Computed values

formula; system; method; remark; result
fluorine-terminated bixbyite-type Y2O3(111) with a F surface density of 3.1 nm⁻²; ligand transfer F* + TiCl4 → Cl* + TiFCl3, which hands Cl to a top Y atom (originally bonded to 3 O and 3 F), 1.94 nm² cell; r2SCAN+rVV10; the ligand ends on another atom; Cl-Y distance in the product between the atoms that were meant to bond 5.90 Å
α-AlF3(01-12) at its fivefold-coordinated site; ligand transfer F* + Ga(NMe2)3 → NMe2* + GaF(NMe2)2, which hands NMe2 to a top Al atom (originally bonded to 5 F), 1.92 nm² cell; r2SCAN+rVV10; "this method missed its lab check on barriers; a higher saddle may lie on the way; a lower path may exist; other bonds change too; the saddle may be that of another motion"; overall barrier (largest rise from any state to a later one, desorption included) 4.17 eV
fluorinated α-Al2O3(0001), θ(F) = 10.2 nm⁻²; ligand transfer F* + CCl4 → Cl* + CFCl3, which hands Cl to a top Al atom (originally bonded to 2 O and 2 F), 1.37 nm² cell; transition-state theory on RPBE//r2SCAN+rVV10; "r2SCAN+rVV10 missed its lab check on barriers; the starting site has a lower form"; "log10 of the rate of crossing the barrier in s⁻¹ (from the gas at 1 Torr, per free site, 150 °C) -12.2; log10 of the rate of crossing the barrier in s⁻¹ (from the gas at 1 Torr, per free site, 250 °C) -9.5; log10 of the rate of crossing the barrier in s⁻¹ (from the gas at 1 Torr, per free site, 350 °C) -7.7"
the reaction Ru(CO)4* → Ru(CO)3* + CO* on Al-terminated RuAl(100) precovered with 1.9 CH3CH(CH2)CH3 per nm²; 1.07 nm² cell; RPBE//rev-vdW-DF2; -; "energy of the transition state relative to the gas-phase reactant -1.08 eV; energy of the transition state less that on the clean surface, both relative to the gas 0.85 eV"